First-principles data

Sr2Pt3Sn (space group R-3m), neutral H interstitial, 24-atom cell, from the pure elements
functional: MACE-MPA-0 (machine-learned potential)
defect formation enthalpy ΔHf: 0.02 eV

Cd2ZnTe3(100) surface (space group C2), 13.5 Å thick
functional: r²SCAN+D4
ionization energy: 5.50 eV

AgCu2I4 (space group I-4), tellurium atom occupying an iodine lattice site, substituted fraction x = 1/20
functional: r²SCAN+SOC
mean density of states in a window of roughly ±0.4 eV centred on EF: 0.678 states/eV per atom

Nb2Tl5S4Br9 (space group C2/m), cadmium atom occupying a thallium lattice site (6-fold site), substituted fraction x = 1/10
functional: MACE-MPA-0 (machine-learned potential)
energy of substitution: 0.37 eV